{"compound": "MoW", "space_group": "#129", "system": "(100) slab, 8.9 Å film", "method": "EAM (force field)", "surface energy γ [J/m^2]": 2.37}
{"compound": "Cd₄HgSeTe₄", "space_group": "#44", "system": "(100) slab, 9.1 Å film", "method": "HSE06", "mean nearest-neighbour distance [Å]": 2.722, "separation of the film's two opposite outermost atomic planes [Å]": 7.451, "shortest interatomic distance [Å]": 2.608}
{"compound": "NbPd6Au2", "space_group": "Immm", "method": "r2SCAN", "average DOS within approximately ±0.4 eV of the Fermi level [states/eV per atom]": 0.452, "energy of mixing ΔE_mix (reference states: NbPd₈ and NbAu₈, both in space group I4/mmm) [meV atom⁻¹]": -84.04}
{"compound": "La₂MgY", "space_group": "#99", "system": "point defect Ta_{Y}, 1 in 8", "method": "HSE06", "remark": "doubtful: the cells may differ in a second way, such as a distortion that only some of them made, so their differences needn't come from the stated change", "average DOS within approximately ±0.4 eV of the Fermi level [states/eV per atom]": 0.980}
{"compound": "Ni2Cu3Al3", "space_group": "P-62m", "system": "In substituting for Al, 1 in 9", "method": "r2SCAN", "average DOS within approximately ±0.4 eV of the Fermi level [states/eV per atom]": 0.289}
{"compound": "CuLuO₃", "space_group": "#62", "system": "(100) slab, 9.1 Å film", "method": "r2SCAN", "ionization potential (IP) [eV]": 6.20}
{"compound": "ZrTaC2", "space_group": "P4/nmm", "method": "HSE06", "average DOS within approximately ±0.2 eV of the Fermi level [states/eV per atom]": 0.190}
{"compound": "CoMn₆NiP₈", "space_group": "#8", "method": "r2SCAN", "remark": "doubtful: it includes the strain energy of another functional's geometry", "formation energy [eV per atom]": -0.46}
{"compound": "Cu₂GeLa₂Sn", "space_group": "#187", "system": "(112̄0) slab, 6.6 Å film", "method": "r2SCAN", "mean nearest-neighbour distance [Å]": 2.675, "separation of the film's two opposite outermost atomic planes [Å]": 4.926, "shortest interatomic distance [Å]": 2.426}
{"compound": "AgBi2F8", "space_group": "C2/m", "system": "(110) surface, 3.5 Å film", "method": "PBEsol", "theoretical electronic band gap [eV]": 0.00}
{"compound": "chalcopyrite-type silver iron sulfide", "system": "point defect Cu_{Ag}, 1 in 16", "method": "r2SCAN", "cell length a [Å]": 5.622, "c [Å]": 10.42, "⟨d⟩ from the doped site to its 4 NNs [Å]": 2.320, "change in cell volume per atom [%]": -0.979}
{"compound": "Co4Pd", "space_group": "P-3m1", "system": "(10-11) surface, 8.8 Å film", "method": "BEEF-vdW", "net magnetization [μ_B/atom]": 1.45}
{"compound": "Cl₄FK₂V", "space_group": "#123", "method": "PBEsol+DMFT", "long-time d-shell moment in the paramagnet (maximum over sites) [Bohr magnetons]": 2.011, "instantaneous d-shell moment (maximum over sites) [Bohr magnetons]": 2.195}
{"compound": "MnRhCoSi", "space_group": "F-43m", "system": "Ni substituting for Co, 1 in 8", "method": "MACE-MPA-0 (machine-learned potential)", "energy of substitution [eV]": 0.09}
{"compound": "As₇PZn₄", "space_group": "#1", "method": "r2SCAN", "directional harmonic mean hole mass ⟨1/mh*⟩⁻¹ [m0]": 0.450, "median optical transition energy [eV]": 4.104, "energy of mixing ΔE_mix (reference states: ZnP₂ and ZnAs₂, both in space group Pna21) [meV atom⁻¹]": 8.038}
{"compound": "V6RhCo", "space_group": "Pm-3", "system": "Ir substituting for Co, 1 in 4", "method": "HISS", "average DOS within approximately ±0.4 eV of the Fermi level [states/eV per atom]": 0.430}